crystal & space group & system & functional & remark & result \\
\hline
Ge(100)-(2×1), with one H on each dimer atom & - & etch step (*Ge)2(*GeH)Ge(OH) + HF(g) → (*Ge)2GeF(OH) + *GeH2 (HF breaking the Ge-Ge dimer bond), 1.28 nm² cell & r2SCAN+rVV10 & so low a frequency is only rough & ν$_{imag}$(TS) (lower bound) 142 cm-1 \\
β-Si3N4(0001) with 6.0 NH2 and 6.0 NH per nm² & - & band of the scissor of NH2 bonded to Si (2 modes per cell) at the reacting site after the step N-H* + Mo(NtBu)2(NMe2)2 → N-Mo(NtBu)2(NMe2)* + HNMe2, 1.5 nm² cell & rev-vdW-DF2 & such values missed their lab check in r2SCAN+rVV10; the product may have lower forms & harmonic vibrational frequency (intensity-weighted average) 1484 cm-1 \\
a-In–Ga–Zn–O with cation ratio In:Ga:Zn = 2:1:3 & - & O atom (neighbours Ga at 1.89 Å (which has 5 O), Zn at 2.01 Å (4 O), In at 2.20 Å (5 O), In at 2.21 Å (5 O); 2.87 Å from the defect) at an O vacancy with one H 2.9 Å away (charge 0; as H on metal; the missing O was bonded to 3 In; the metals nearest to the vacant site are In at 2.1 Å, In at 2.5 Å, In at 2.6 Å, Ga at 2.7 Å and Ga at 3.1 Å) & HSE06 on r2SCAN geometries & a learned potential made the glass; the structure isn't a minimum in HSE06; it may ionize in a larger cell; this form is never the stable one in HSE06 & s-orbital spin population in the atom's PAW sphere 0.008 electrons; on-site p spin magnetisation within the PAW radius 0.054 electrons \\
fluorinated beta-Ga$_{2}$O$_{3}$(010), 11.6 F/nm² & - & ligand transfer F* + BCl3 → Cl* + BFCl2, which hands Cl to a top Ga atom (originally bonded to 3 F and 2 O), 1.37 nm² supercell & HSE06-D3(BJ)//r2SCAN+rVV10 & not checked against measurements; the ligand ends on another atom; the surface is metastable, as it has a lower form & reaction energy from the separated reactants to the separated products -0.99 eV \\
an extra Co atom in amorphous AlN & - & charge -1, Fermi level at mid-gap, mean over cells' lowest sites & r2SCAN & not checked against measurements; a learned potential made the glass & solution energy relative to bulk Co 2.55 eV; E$_{sol}$ (ref. free Co atom) -2.07 eV \\
As_Ga near the HfO$_{2}$/GaAs(110) interface & - & IF 2, lower (110) GaAs face against HfO$_{2}$, depth 1.1 Å in GaAs, NN: 3 As, 1 O & HISS & one site in one model; one charge is only metastable; the same calculation in HSE06 missed its lab check & +1/0 trap level above the GaAs valence band edge -0.02 eV \\
niobium diboride & P6/mmm & rhodium-for-niobium substitution (Rh$_{\mathrm{Nb}}$) & r2SCAN & not checked against measurements; the ideal crystal is unstable in this method & dissolution energy of Rh with elemental bulk Rh and Nb as reference states 2.34 eV \\
amorphous Ga-Zn oxide (Ga:Zn = 1:5) & - & Zn atom (with a share of the trapped electrons; neighbours O at 1.96, 2.06 and 2.20 Å; nearest metal Zn at 2.42 Å; 2.44 Å from the defect) at interstitial H (charge -1; as a hydroxyl; nearest metals Zn at 2.3 Å, Zn at 2.3 Å, Zn at 2.4 Å, Zn at 2.6 Å and Zn at 2.9 Å) & LAK on r2SCAN geometries & such values missed their lab check; a learned potential made the glass; it may ionize in a larger cell; metals trap two of the electrons, and in HSE06 such forms are almost never as stable as charge +1; includes a lasting rearrangement of the glass & nuclear quadrupole coupling constant C_Q of ⁶⁷Zn -24.4 MHz; quadrupolar asymmetry parameter η$_{Q}$ 0.73 \\
the gas-phase dissociative ionization e⁻ + MnCp(CO)2(CNMe) → Mn(CO)2(CNMe) + Cp⁺ + 2 e⁻ & - & CNMe: methyl isocyanide & B2GP-PLYP-D3(BJ)//ωB97X-D3(BJ) & this method's mean absolute error is over its lab check's limit; the double hybrid and the other functionals disagree; spin-contaminated & E$_{th}$ (thermochemical, 0 K) 14.67 eV \\
F-precovered Mo(110) (10.7 × 10¹⁴ F cm⁻²): H$_{2}$* → 2 H* & - & supercell area of 1.12 nm² & harmonic transition-state theory on RPBE//rev-vdW-DF2 & the layer has a lower arrangement that the search missed; any barrier to entering the layer is left out & base-10 logarithm of the reaction probability per incident gas molecule at 300 °C, if not blocked by the layer -4.0 \\
the second transition state in the aqueous cleavage of the Si-N bond of SiF3-NHSi(NH2)3 (a cluster model of silicon nitride) by OH⁻ & - & 3 further explicit waters, etchant at 1 mol/L, associative path; at this point: H transfer & B3LYP-D4/C-PCM & - & length of the Si–N bond to the leaving group 1.895 Å; absolute value of the imaginary frequency 928 cm-1 \\
zinc-blende GaP & F-43m & Pd on Ga's site & r2SCAN & this charge state isn't settled & net atomic charge of Pd from Bader analysis, defect charge state +1 0.00 e; net atomic charge of Pd from Bader analysis, defect charge state -1 -0.05 e \\
formation of Si(OH)$_{3}$(ONH$_{2}$) and GeH$_{4}$ from NH$_{2}$OH and Si(OH)$_{3}$(GeH$_{3}$) in aqueous solution & - & non-ionized species at 1 mol·L⁻¹ in pure water, solvent not modeled explicitly & DLPNO-CCSD(T)/CBS//B3LYP-D4 plus ωB97M-V/SMD solvation & checked against only a few measurements & reaction free energy at 25 °C -95.8 kJ/mol \\
amorphous Ga-Zn oxide (Ga:Zn = 1:1) & - & O atom (bonded to 1 Ga and 2 Zn; 2.68 Å from the defect) at interstitial H (charge -1; as H on metal; nearest metals Zn at 1.7 Å, Ga at 1.8 Å, Zn at 3.1 Å, Zn at 3.2 Å and Ga at 3.2 Å) & LAK on r2SCAN geometries & such values missed their lab check; a learned potential made the glass; usually not the lowest form at this charge & nuclear quadrupole coupling constant C_Q of ¹⁷O 4.17 MHz \\
In at the Σ13 (431)[-111] symmetric tilt grain boundary in fcc Cu & - & one solute atom per 0.98 nm² & r2SCAN & only its sign was checked against measurements & Rice-Wang strengthening energy per solute atom (positive = strengthening, negative = embrittling), solute in its most stable site on either fracture surface -0.45 eV; work of separation with solute minus that without, per area (solute at the most stable site of either fracture surface) -0.07 J m⁻² \\
purple plague & Fm$\bar{3}$m & free-standing 1.06 nm thick (110) film, 5-atomic-layer film with current flowing along [1$\bar{1}$0] at 300 K & PBEsol on rescaled r2SCAN geometries & not checked against measurements & Sharvin conductance per width G$_{Sh}$/W at a Fermi-level offset of -0.2 eV 10.3 G₀/nm; Sharvin conductance per width G$_{Sh}$/W at a Fermi-level offset of -0.1 eV 10.3 G₀/nm; Sharvin conductance per width G$_{Sh}$/W at a Fermi-level offset of +0.1 eV 8.63 G₀/nm; Sharvin conductance per width G$_{Sh}$/W at a Fermi-level offset of +0.2 eV 8.31 G₀/nm \\
rhodium silicide & Pnma & randomly placed Cl atoms on Si sites, defect-to-lattice-site ratio 6.0:100, corresponding to 12% of the silicon positions & PBEsol & a cell changed shape, which a film might not allow & density of states at the Fermi level 0.32 states/(eV atom) \\
aqueous acid attack by H$_{3}$O⁺ on cluster-modeled low-k organosilicate (Si(CH$_{3}$)(OH)$_{2}$-OSiH$_{3}$) with hydrolytic Si-O bond rupture & - & explicit solvation by 6 further H2O, 1 mol dm⁻³ etchant, by an associative mechanism & ωB97M-V/C-PCM//B3LYP-D4 & this method missed its lab check; probably too high, as the hydronium must stay beside the bond & Gibbs free energy of association of the separated reactants into the reactant complex at 25 °C 16.0 kJ/mol; ΔG at 25 °C from the separated reactants to the first transition state (Si–O bond formation with hydrogen transfer) 72.6 kJ/mol; Gibbs free energy change for forming the intermediate adduct from the separated reactants at 25 °C 71.8 kJ/mol; Gibbs free energy of TS2 (Si–O bond cleavage) relative to the separated reactants at 25 °C 74.6 kJ/mol; relative Gibbs energy of the post-reaction complex (25 °C, separated reactants as zero) 44.3 kJ/mol \\
a-In–Ga–Zn–O with cation ratio In:Ga:Zn = 2:3:1 & - & O atom (neighbours Ga at 1.85 Å (which has 4 O), In at 2.10 Å (6 O), In at 2.12 Å (5 O)), quenched structure 4, no defects, broadening of 1 eV, energy axis shifted so the ZnO peak matches experiment & LAK with a full core hole on r2SCAN geometries & not checked against measurements; a learned potential made the glass & X-ray absorption cross-section σ at O K-edge peak 1 of 4 0.72 Mb; cross section at the 2nd of 4 maxima in the O K-edge NEXAFS 0.68 Mb; σ$_{peak}$ (O K-edge XAS, peak 3 of 4) 0.90 Mb; photoabsorption cross-section σ at O K-edge peak 4 of 4 0.34 Mb \\
wurtzite AlN & P63mc & Mo on Al's site, charge 0, spin 1/2, about Cs symmetry, nucleus: Mo with 5 N at 1.98 to 2.63 Å, part of the defect and with the most spin & HSE06 & not checked against measurements; the ground state is unsure & C$_{Q}$(⁹⁵Mo) -4.44 MHz; electric field gradient asymmetry parameter 0.53 \\
ruthenium monosilicide & Pm$\bar{3}$m & lithium diffusing by the vacancy mechanism, substitutional on the Ru site, paired with V_Ru & r2SCAN & this method missed its lab check; an upper bound; sensitive to the numerical settings & E$_{a}$ for diffusion at constant c$_{v}$ 3.87 eV \\
short-circuited VN(111)/wz-Al$_{0.86}$Sc$_{0.14}$N(0001)/VN(111) heterostructure with each electrode terminated by its V plane & - & thickness = 8 cation planes, lower-concentration cation in ordered zigzag chains, misfit strain applied to the rock-salt VN electrodes, abrupt interfaces and a single domain assumed & RPBE on r2SCAN+rVV10 geometries & not checked against measurements & out-of-plane E-field in the film (negative if depolarizing) 5.0 MV/cm \\
tantalum diboride & P6/mmm & diffusion of interstitial fluorine, direction of maximum diffusivity, lying in (001), in 1 bar HF + 1 bar H$_{2}$, extrapolated from the dilute limit ignoring compound formation & r2SCAN + harmonic transition-state theory & not checked against measurements; the real crystal is probably full of vacancies, unlike this ideal one & log₁₀[Φ/(atoms m⁻¹ s⁻¹)] at 100 °C -69.2; log₁₀[Φ/(atoms m⁻¹ s⁻¹)] at 400 °C -30.7; log₁₀[Φ/(atoms m⁻¹ s⁻¹)] at 800 °C -12.7 \\
baddeleyite (zirconia) & - & chlorine-for-oxygen substitution next to a tantalum-for-zirconium substitution (Cl$_{\mathrm{O}}$–Ta$_{\mathrm{Zr}}$), ground-state configuration in each charge state & r2SCAN & one charge would lose its carrier to a band; not checked against measurements & (0/2-) CTL above the VBM 4.27 eV; pressure coefficient of the (0/-2) charge transition level with respect to the valence band edge 25 meV/GPa; pressure coefficient of the (0/-2) transition level relative to the conduction band, as depth below the CBM -25 meV/GPa \\
amorphous oxide of Ga and Zn in the atomic ratio 2:1 & - & O atom (bonded to 3 Ga at 1.86 to 1.88 Å) (the highest in coupling of 3 such), sample 8, generated by quenching, no defect introduced & r2SCAN & such values missed their lab check; a learned potential made the glass & nuclear quadrupole coupling constant C_Q of ¹⁷O 5.96 MHz; quadrupolar asymmetry parameter η$_{Q}$ 0.20 \\
zinc telluride & - & zinc-site vacancy (V$_{\mathrm{Zn}}$), spin-polarized, total moment 0 μB at charge state 0 and 1 μB at charge state -1 & DD-r2SCAN & the spin is unsure & (0/-) CTL above the VBM 0.24 eV; (0/-) CTL below the CBM 2.26 eV \\
polar Pca2₁ Hf$_{0.5}$Zr$_{0.5}$O$_{2}$ containing Er on 6.25% of cation sites together with compensating O-site vacancies on 1.56% of O sites & - & uniform cation-plane-crossing switching path through Pbcm (oxygen crosses), (111) film, ε$_{biax}$ = -2%, one quasirandom Hf$_{15}$Zr$_{15}$Er$_{2}$O$_{63}$ cell & PBEsol & not checked against measurements & polarization switching barrier 137.4 meV per formula unit; reaction energy of polarization switching, E$_{final}$ − E$_{initial}$, without dopant rearrangement 9.2 meV per formula unit; P$_{s}$ along c (ΔP/2) 65.4 μC/cm2 \\
molybdenum disilicide & P6$_{2}$22 & C40-type structure, tensile axis [2$\bar{1}$$\bar{1}$0], uniaxial stress state & r2SCAN & not checked against measurements; treated as a metal, though r2SCAN gives it a small gap & critical engineering strain ε$_{c}$ at peak tensile stress 17.5 % \\
PbTiO$_{3}$ perovskite & - & (111) film at -2% biaxial strain, space group Cm, pseudocubic axes a ≤ b ≤ c, single domain at 0 K and fixed strain & LDA & the same calculation in r2SCAN+rVV10 missed its lab check; functionals give different space groups; the cell is polar, so this may be a frozen ferroelectric's response; one mode may be slightly unstable & average static permittivity ⟨ε$_{s}$⟩ 183; static dielectric constant ε$_{s}$ normal to the film plane 49.4; static dielectric constant along a 192; static relative permittivity along the b axis 192; static dielectric constant along c 164 \\
amorphous oxide of In and Ga in the atomic ratio 1:5 & - & Ga atom (bonded to 5 O; 3.26 Å from the defect) at an O vacancy (charge 0; the missing O was bonded to 3 Ga; nearest metals Ga at 1.5 Å, Ga at 1.6 Å, Ga at 2.1 Å, Ga at 3.3 Å and Ga at 3.4 Å) & HSE06 on r2SCAN geometries & such values missed their lab check; a learned potential made the glass & C_Q(⁷¹Ga) -16.8 MHz \\
near-interfacial V_O defect (neighbor substitution: 2 Hf → 2 Al) in the all-amorphous HfO$_{2}$/SiO$_{2}$ heterostructure & - & a-HfO$_{2}$ side of interface 1, d = 1.2 Å & HSE06 & one site in one model & total spin magnetization in charge state +1 1 μB; max. Hirshfeld spin per atom (O, q = +1) 0.53 μB \\
the gas-phase ligand exchange ZrCl4 + GeH4 → ZrHCl3 + GeH3Cl & - & - & ωB97X-D3(BJ) & - & length of the newly formed Zr–H bond in the first product 1.82 Å; Mayer bond index for the Zr-H bond formed in the first product 0.98; q$_{Hirshfeld}$(Zr) in product 1 0.64 e; r_Ge–Cl (new bond in product 2) 2.15 Å; Mayer bond index for the Ge-Cl bond formed in the second product 1.01; partial atomic charge of germanium in the second product (Hirshfeld method) 0.33 e \\